Mo(CO)₆/β-Mo₂N(001) (clean surface), molecularly adsorbed at 0.69 per nm² by rev-vdW-DF2 (remark: the same calculation in r2SCAN+rVV10 missed its lab check; the surface is metastable, as it has a lower form; at best metastable, as a reacted form is lower in r2SCAN+rVV10) → adsorption energy (negative if bound) -3.17 eV
AlMe2(OiPr) adsorbed on bare W(110), molecularly adsorbed at 0.88 per nm² by vdW-DF2 (remark: the same calculation in r2SCAN+rVV10 missed its lab check; counts from the monomer, though the vapour can be largely dimers; at best metastable, as a reacted form is lower in r2SCAN+rVV10) → adsorption energy (negative if bound) -1.67 eV
GeH₄ on β-Si₃N₄(0001) (6.0 F/nm², 6.0 NH/nm²), molecularly adsorbed at 0.67 per nm² by r2SCAN+rVV10 (remark: not checked against measurements) → adsorption energy (negative if bound) -0.26 eV
AlH3(N(CH3)3) adsorbed on Ir(111) precovered with 11.6 F per nm², 1.03 nm² surface supercell by RPBE//rev-vdW-DF2 (remark: the same calculation in rev-vdW-DF2 missed its lab check on clean surfaces; it may split as it lands) → adsorption energy (negative if bound) -5.17 eV
Co(CO)₃(NO) on clean Si(100)-p(2×2) with buckled dimers, molecularly adsorbed at 0.85 per nm² by HSE06-D3//r2SCAN+rVV10 (remark: the same calculation in r2SCAN+rVV10 missed its lab check) → adsorption energy (negative if bound) -2.59 eV
SiCl₄ on NH-terminated TiN(111), with 1 ML NH in the next-layer N sites, molecularly adsorbed at 1.08 per nm² by rev-vdW-DF2 (remark: not checked against measurements; an idealized termination) → adsorption energy (negative if bound) -0.35 eV
CH₃NH₂* on Al/Rh-terminated RhAl(110) by r2SCAN+rVV10//rev-vdW-DF2 (remark: the same calculation in rev-vdW-DF2 missed its lab check) → adsorption energy (negative if bound) -1.15 eV, formation energy (against CH4(g), NH3(g) and H2(g)) 0.00 eV
HI on CoSi₂(111) with Si termination and an I precoverage of 7.2 per nm², 1.12 nm² surface supercell by r2SCAN+rVV10//rev-vdW-DF2 (remark: the same calculation in rev-vdW-DF2 missed its lab check on clean surfaces) → adsorption energy (negative if bound) -0.48 eV
SiMe2(NMe2)2 adsorbed on bare Cu2O(111), coverage 0.81 per nm², intact by ωB97M-V//r2SCAN+rVV10 (remark: not checked against measurements; the surface is metastable, as it has a lower form) → adsorption energy (negative if bound) -2.00 eV
C5Me5H adsorbed on hydroxylated α-Al2O3(0001), with 15.3 bridging OH per nm², molecularly adsorbed at 0.73 per nm² by ωB97M-V//r2SCAN+rVV10 (remark: not checked against measurements) → adsorption energy (negative if bound) -1.09 eV
CHF₃ on unpassivated, bare Mo(110), molecularly adsorbed at 0.89 per nm² by vdW-DF2 (remark: the same calculation in r2SCAN+rVV10 missed its lab check) → adsorption energy (negative if bound) -0.17 eV
HCl on Al-terminated Al₃Ta(110) by RPBE//rev-vdW-DF2 (remark: the same calculation in rev-vdW-DF2 missed its lab check) → adsorption energy (negative if bound) -0.05 eV
atomic O adsorbed on fluorinated monoclinic HfO2(-111), with 18.3 F per nm², surface coverage 0.76 /nm² by HSE06-D3//r2SCAN+rVV10 (remark: not checked against measurements; the surface is metastable, as it has a lower form; a bond of the surface opens) → adsorption energy (negative if bound) -1.39 eV, adsorption energy (against half a free O2 molecule) 1.32 eV
NiCp(NO) adsorbed on Ni(111) by r2SCAN+rVV10//rev-vdW-DF2 (remark: the same calculation in rev-vdW-DF2 missed its lab check) → adsorption energy (negative if bound) -2.57 eV, formation energy (against Ni(s), CH4(g), NH3(g), H2O(g) and H2(g)) 7.82 eV
SiMe3(NMe2) adsorbed on α-cristobalite SiO2(101) with 4.9 single silanols per nm², molecularly adsorbed at 0.61 per nm² by CCSD(T)-corrected RPA+rSE//r2SCAN+rVV10 (remark: not checked against measurements) → adsorption energy (negative if bound) -0.88 eV
TaF₅(ads) on Si₀.₅Ge₀.₅(100)-(2×1)-H, with two H per dimer, one on each atom, molecularly adsorbed at 0.82 per nm² by RPBE-D3//r2SCAN+rVV10 (remark: not checked against measurements; one random arrangement of the alloy; counts from the monomer, though the vapour can be largely dimers) → adsorption energy (negative if bound) -0.46 eV